In₂PbS₅ (indium lead sulfide) (No. 1), in the unit cell of In₂SnS₅; GGA-PBEsol; hole mass (harmonic mean over directions): 0.456 m_e
Ga6TeSe2S3 (P3m1); BEEF-vdW; formation energy: -0.59 eV/atom
CdZn₂STe₂ (No. 21); HSE; calculated smallest direct gap: 0.819 eV
Al3Te2Se2 (C2/m); r²SCAN; formation energy: -0.56 eV/atom
SnCl₂O₃S₂ (No. 152); TM; calculated smallest direct gap: 0.988 eV
Rb₂VBr₅ (rubidium vanadium bromide) (No. 107), under uniaxial strain of -1.6% in the [001] direction; PBEsol+SOC; largest spin moment on one atom: 1.887 μB; largest orbital moment on one atom, in size: 0.182 μB
Mg₂PbZn₂Te₅ (magnesium lead zinc telluride) (No. 160); GGA-PBEsol; electron effective mass: 0.71 m_e
Rb₅AgAs₂ (rubidium silver arsenide) (No. 166); GGA-PBEsol; volume: 35.3 Å³/atom
ordered Cd₀.₂₅Hg₀.₇₅Te (No. 160); PBE0; calculated band gap: 0.57 eV
ZnHfO₃ (zinc hafnium oxide) (No. 62); GGA-PBEsol; hole mass (harmonic mean over directions): 0.921 m_e; median energy of the optical transitions: 7.681 eV
Sr₂CdO₃ (strontium cadmium oxide) (No. 139); GGA-PBEsol (remark: doubtful); hole mass (harmonic mean over directions): 1.239 m_e
Ga₃AlN₃P (No. 160), -0.5% equibiaxial strain in (0001); evGW@r2SCAN; calculated band gap: 1.13 eV
ordered LaAs₀.₈Sb₀.₂ (No. 139); SCAN+rVV10; formation energy: -1.68 eV/atom
Ag4CuAuNb2Te8 (I-4m2), at 4.5 GPa; HSE; volume: 27.7 Å³/atom
NiPd₈In₅ intermetallic (No. 38); SOGGA; volume: 15.9 Å³/atom
Na₂CoF₂Cl₂ (No. 12), ↑↑↓↓; GGA-PBEsol (remark: doubtful: the cells may be in different spin or electronic states, so their differences needn't come from the stated change); energy relative to the parallel start: -41.16 meV per Co atom